DFT results

gas-phase dissociative ionization e⁻ + GaMe2(O2CH) → GaMe2⁺ + O2CH + 2 e⁻ by ωB97M-V//ωB97X-D3(BJ) (remark: not checked against measurements) -> thermochemical threshold at 0 K 11.00 eV
one added water molecule (whole or as two hydroxyls) in amorphous In-Ga oxide (In:Ga = 1:1), averaged over void-adjacent sites by DD-PBE0 (remark: a learned potential made the glass; not checked against measurements, and a related check on crystals missed) -> total energy of the two-hydroxyl configuration minus that of the molecular configuration -0.36 eV
silicon–oxygen bond rupture in a cluster model of P2O5–SiO2 glass, Si(OH)3-OPO(OH)2, through acid hydrolysis with the H3O⁺ ion in aqueous media, 1 M etchant, 3 more waters treated explicitly, associative channel by r2SCAN-D4/SMD//B3LYP-D4 (remark: this method missed its lab check; in ωB97M-V/SMD it lies below a neighboring minimum, so is no barrier from that side; probably too high, as the hydronium must stay beside the bond) -> Gibbs free energy change at 25 °C from the separated reactants to transition state 1 (Si-O bond-forming step) 33.3 kJ/mol, free energy of the hydrogen-transfer transition state TS2 with respect to the isolated reactants at 25 °C 37.4 kJ/mol, Gibbs free energy of TS3 (Si-O bond cleavage) relative to the separated reactants at 25 °C 46.3 kJ/mol
amorphous InGaZnO4 of low density (5.53 g/cm³), Zn atom (bonded to 4 O at 1.90 to 2.10 Å), defect-free, quenched sample 7 by r2SCAN with semicore states (remark: such values missed their lab check; a learned potential made the glass) -> ⁶⁷Zn NQCC (C_Q) 25.5 MHz
formation of the OH⁺ fragment ion via e⁻ + Cr(OH) → Cr + OH⁺ + 2e⁻ in the gas phase by B2GP-PLYP-D3(BJ)//ωB97X-D3(BJ) (remark: not checked against measurements) -> thermochemical threshold at 0 K 16.47 eV
the transition state of the gas-phase ligand exchange WF6 + Si2H6 → WHF5 + SiH3SiH2F, singlet path by ωB97X-D3(BJ) -> magnitude of the imaginary wavenumber 244 cm⁻¹, d(W–Si) of the additional bond between the reactants 3.05 Å, W-Si MBO (additional reactant–reactant bond) 0.17, sum of Hirshfeld atomic charges Σq over the fragment from reactant 1 -0.08 e
side-chain bond scission in cyclo[C(C(C)(CH2))CHCHCCHCH]* to form cyclo[C(C(C)(CH))CHCHCCHCH]* and H* on Ru(10-11) by rev-vdW-DF2 (remark: not checked against measurements) -> reaction energy for separately adsorbed reactants and products -0.03 eV
oxidation by aqueous H2SO5 of the Si–Si bond in silicon modeled as a Si(SiH3)2(OH)–SiH3 cluster, 1 mol dm⁻³ preassociated etchant, 3 further water molecules treated explicitly, oxidation in more than one elementary step by ωB97M-V/C-PCM//B3LYP-D4 (remark: this method missed its lab check; the change with temperature is unreliable) -> log10(k_Eyring/s⁻¹) per bond at 80 °C with 1 mol/L pre-associated etchant -3.4, log10(k_Eyring/s⁻¹) per bond at 130 °C with 1 mol/L pre-associated etchant -2.5
P→Ni substitution (P in place of Ni) at the Σ3 (112)[1-10] symmetric tilt GB in CsCl-structure NiAl, A = 0.80 nm² per solute by RPBE (remark: not checked against measurements) -> segregation energy at the most stable site, relative to a substitutional site in bulk NiAl (negative = favorable segregation) -0.69 eV
Se_S in free-standing monolayer GaS by HSE06 (remark: such sites, shapes and spins missed their lab check) -> net magnetic moment from spin at q = +1 1 μB, nearest-neighbor Se–Ga distance in charge state +1 2.44 Å, q_Bader(Se), charge state +1 -0.70 e, net magnetic moment from spin at q = 0 0.0 μB, nearest-neighbor Se–Ga distance in charge state 0 2.45 Å, q_Bader(Se), charge state 0 -0.75 e
gas-phase dissociation SnH3(SiMe3)⁻ → SnH3 + SiMe3⁻ by ωB97M-V//ωB97X-D3(BJ) (remark: not checked against measurements; the ion is at best metastable) -> fragmentation energy at 0 K 1.63 eV
corundum (Al2O3), rhodium atom occupying an aluminum lattice site, N↑ − N↓ equivalent to 1 μB at q = -1 and 2 μB at q = -2 by r2SCAN (remark: such values missed their lab check) -> luminescence band width at 0 K for capture of a hole by the defect with charge -2 0.70 eV
isolated neutral Na–Ar atom pair, sign convention: + for a positive Ar end, state: lowest found by scalar-relativistic r2SCAN -> μ at 0.125 Å separation 4.19 D, μ at 0.15 Å separation 4.17 D, μ at 0.2 Å separation 4.27 D, μ at 0.25 Å separation 4.53 D, μ at 0.3 Å separation 2.25 D, μ at 0.35 Å separation 0.78 D
Cl/ML-MoS2 at 8.6 Cl per nm², reaction Cl(g) → Cl(surface), cell area 1.40 nm² by HSE06//r2SCAN+rVV10 (remark: not checked against measurements; a rebuilt layer, which a real surface needn't reach) -> mean energy of reaction for building up this coverage from zero -0.94 eV
reaction Sc(Cp)* → Sc(cyclo[CCHCHCHCH])* + H* on Sc/Si-terminated ScSi(010) (axes c < a < b) by harmonic transition-state theory on RPBE//rev-vdW-DF2 (remark: the program warned about an electronic state) -> log10 of the forward rate coefficient in s⁻¹ at 200 °C 4.5, log10 of the forward rate coefficient in s⁻¹ at 300 °C 6.0, log10 of the forward rate coefficient in s⁻¹ at 400 °C 7.0, base-10 logarithm of the per-site reverse rate constant in s⁻¹ at 300 °C and unit coverages 5.3
the reaction cyclo[C(CHCH3)CHCHCHCH]* + O* → cyclo[C(CHCH2)CHCHCHCH]* + OH* on Rh(111) by optB88-vdW//rev-vdW-DF2 (remark: the same calculation in rev-vdW-DF2 missed its lab check) -> activation energy relative to the separately adsorbed reactants 1.44 eV
non-crystalline In–Ga–Zn oxide with [In]:[Ga]:[Zn] = 1:1:4, Ga atom (bonded to 5 O; to 4 O without the defect; 2.97 Å from the defect) at an O vacancy holding two H (charge 0; as two H on metals; the missing O was bonded to 2 Ga and 1 Zn; nearest metals Zn at 1.9 Å, Ga at 1.9 Å, Ga at 2.1 Å, Ga at 3.0 Å and Ga at 3.1 Å) by r2SCAN (remark: such values missed their lab check; a learned potential made the glass; includes a lasting rearrangement of the glass; the sign means little, as η is near 1) -> NQCC C_Q for Ga-71 10.0 MHz, EFG tensor asymmetry 0.98
α-cristobalite SiO2(101) slab terminated with F at an areal density of 4.9 nm⁻², etch step (*O)2SiF2 + FNO(g) → (*O)SiF3 + *ONO (FNO breaking the Si-O back bond; once the site has reacted with 1 HF), in-plane cell area of 1.63 nm² by rev-vdW-DF2//r2SCAN+rVV10 (remark: not checked against measurements) -> initial-state adsorption energy Ead (negative for binding) -0.15 eV, product energy relative to the separated reactants -0.17 eV, energy change on forming the product from the separated reactants at the most favourable site identified -0.28 eV
gaseous Mg(OH)(OtBu), name: (tert-butoxo)(hydroxo)magnesium by binary-encounter-Bethe (BEB) theory on Hartree-Fock orbitals with an ωB97M-V threshold (remark: not checked against measurements) -> σ_ion (total, electron impact, 10 eV) 0.164 Å², σ_ion (total, electron impact, 12 eV) 0.643 Å², σ_ion (total, electron impact, 15 eV) 2.07 Å², σ_ion (total, electron impact, 20 eV) 5.66 Å², σ_ion (total, electron impact, 30 eV) 11.0 Å², σ_ion (total, electron impact, 50 eV) 15.6 Å²
the gas-phase dissociation InBr3(SMe2)⁺ (in loosely held pieces) → InBr3⁺ + Me2S by ωB97M-V//ωB97X-D3(BJ) (remark: not checked against measurements; DFT may falsely share the charge between the ion's pieces) -> fragmentation energy at 0 K 2.20 eV
β-Si3N4, carbon–aluminum defect pair (C(Si)–Al(Si)), charge 0, spin 1/2, about C1 symmetry, nucleus: N with 2 Si at 1.71 Å and 1 Al at 1.84 Å, 2.71 Å from the atom with the most spin by HSE06 -> ¹⁴N A-tensor eigenvalue of smallest magnitude 5.05 MHz, ¹⁴N A-tensor eigenvalue of intermediate magnitude 5.10 MHz, largest-magnitude principal value of the ¹⁴N hyperfine tensor 25.6 MHz, core-polarization contribution to the ¹⁴N isotropic hyperfine coupling constant -6.62 MHz
gaseous GeCl2(py), name: dichloro(pyridine)germanium by ωB97X-D3(BJ) -> Ge Hirshfeld charge 0.21 e, net charge on each Cl atom from Hirshfeld population analysis -0.27 e, Hirshfeld charge on the pyridine ligand 0.32 e
Rh7B3 in #186, r²SCAN geometry by LAK -> ballistic conductance per unit area across the (0001) plane 0.459 ×10¹⁵ S/m², ballistic conductance per unit area across the (10-10) plane 0.521 ×10¹⁵ S/m², ballistic conductance per unit area across the (11-20) plane 0.518 ×10¹⁵ S/m², ballistic conductance per unit area across the (10-11) plane 0.509 ×10¹⁵ S/m²
third intermediate in the aqueous cleavage of the Si-Si bond of SiH2(OH)-SiF3 (a cluster model of silicon) by water, 3 further explicit waters, in pure water, associative path; at this point: with the bond broken and a new group on the center by ωB97M-V/SMD//B3LYP-D4 -> IAO charge on the central Si atom 1.38 e, IAO atomic charge on the departing Si atom 0.98 e
reaction Ru(OAc)2(g) → Ru(OAc)(g) + OAc(g) by PBE0-D3(BJ)//ωB97X-D3(BJ) (remark: not checked against measurements) -> BDE at 0 K 4.43 eV
γ-CuBr by optB88-vdW//rev-vdW-DF2 (remark: not checked against measurements) -> heat of formation (from solid Cu and Br₂ gas) -0.5 eV/atom
clean Cu(111), ordered monolayer of the thiol C12H23F3S (R-SH → RS* + ½ H2, R = 12,12,12-trifluorododecyl), molecules packed at 3.04 per nm², 1 to a cell by optB88-vdW on rev-vdW-DF2 geometries (remark: not checked against measurements; without the metal adatoms that real thiolates bind) -> ΔE_rxn per molecule (vs uncoated surface + gas, negative if favourable) -2.54 eV
transition state in the aqueous cleavage of the Ge-Si bond of GeH(SiH3)2-SiH3 (a cluster model of SiGe) by water, 3 further explicit waters, in pure water, direct path with no adduct; at this point: Ge-O forms, Ge-Si breaks and 4 H transfers by ωB97M-V/SMD//B3LYP-D4 -> Ge-Si Wiberg bond order (bond to the leaving group) 0.14, IAO charge on the central Ge atom 0.42 e, IAO atomic charge on the departing Si atom -0.21 e, Wiberg bond index of the forming Ge–O bond 0.62
t-Hf0.5Zr0.5O2:Gd (P42/nmc) with 12.5% Gd on the cation sublattice and 3.12% charge-compensating V_O on the O sublattice, in-plane cell vectors of the polar phase's (001) plane scaled by 0% biaxial strain, own orientation of lowest energy, one special quasi-random Hf14Zr14Gd4O62 cell by r2SCAN+rVV10 (remark: the tetragonal cell is distorted, and is tetragonal only on average) -> average Bader charge per Gd atom 2.22 e, average Bader charge per Hf atom 2.73 e, average Bader charge per Zr atom 2.69 e, average Bader charge per O atom -1.37 e
reorganized form of the bare monoclinic HfO2 (001) facet after removal of 2.8 O/nm² and addition of 2 F in place of each, removal of one surface atom as HfF4(g), cell area 1.05 nm² by HSE06//r2SCAN+rVV10 (remark: not checked against measurements; an upper bound) -> removal energy at the easiest site found, with any ligands taken from the surface 5.67 eV
clean W(110), reaction WOCl4 → WOCl3* + Cl* at a full inhibitor layer of butanethiol (bound by BuSH → C4H9* + S* + ½ H2; 2.7 per nm²), less one molecule per cell,, supercell area of 1.48 nm² by rev-vdW-DF2//r2SCAN+rVV10 (remark: not checked against measurements; an unconfirmed saddle) -> transition-state energy relative to the separated reactants -3.52 eV, Ea from the adsorbed state 0.05 eV
aqueous-phase Si-C bond scission by acidic hydrolysis (H3O⁺) in the Si(OH)3-CH2SiH3 cluster model of SiC or SiCO, microsolvated by 6 additional H2O, c(etchant) = 1 mol/L, direct path without an adduct by LC-ωPBE-D3(BJ)/SMD//B3LYP-D4 (remark: this method missed its lab check; the change with temperature is unreliable; probably too high, as the hydronium must stay beside the bond) -> lg(k/s⁻¹) per bond from Eyring theory at 80 °C and c(etchant) = 1 mol/L -12.0, lg(k/s⁻¹) per bond from Eyring theory at 160 °C and c(etchant) = 1 mol/L -9.2